HSE06 on r2SCAN+rVV10 geometries run on unsupported (010) nanosheet comprising 6 cationic layers of orthorhombic Pca21-ZrO2, polar axis [001], H2O-covered surfaces (2 H2O/27 Å² each) (remark: the same calculation in r2SCAN+rVV10 missed its lab check; the bare film is only metastable) finished: ΔE_ads per H2O vs. the bare slab (exothermic if negative) = -1.507 eV
one-shot HSE06 on r2SCAN+rVV10 orbitals and geometries run on a free-standing (011) film of 8 cation layers cut from polar orthorhombic (Pca21) Hf0.5Zr0.5O2, polar axis c, Hf and Zr in alternate planes, with 1 × (Cl⁻ added on the positive face and H⁺ added on the negative face) per 37 Å² cell (remark: not checked against measurements; the bare film is only metastable) finished: formation energy per pair of surface charges from the clean film and HCl (negative when energetically favoured) = -2.999 eV
HSE06 on r2SCAN+rVV10 geometries run on unsupported (010) nanosheet comprising 6 cationic layers of orthorhombic Pca21-HfO2, polar along c, each face carrying 2 NH in place of 2 O per 26 Å² (remark: not checked against measurements; the bare film is only metastable) finished: reaction energy relative to the bare film per O replaced by NH, with NH3 consumed and H2O released (negative if favorable) = 0.804 eV